HSE06 run on La3Pd6Zn2Al (P-3m1, no. 164) (remark: doubtful: it includes the strain energy of another functional's geometry) finished: formation energy per atom = -0.9 eV atom⁻¹